Simulation summary

When a Ni_Cu center in RuCu2Al6 (P-3m1, trigonal) (1 out of 8) is calculated with DFT (PBEsol), the substitution energy is -0.8 eV.